{"formula": "clean platinum (111) surface", "case": "reaction MoCp2H2 → C10H11Mo* + H* (by C-H scission; MoCp2H2 = bis(cyclopentadienyl)dihydridomolybdenum), slab cell with a surface area of 1.07 nm²", "xc": "rev-vdW-DF2//r2SCAN+rVV10", "remark": "r2SCAN+rVV10 missed its lab check on barriers; its electronic state is in doubt; the adsorbed molecule has a nearly broken bond", "activation energy Ea referenced to the adsorbed state [eV]": 0.74}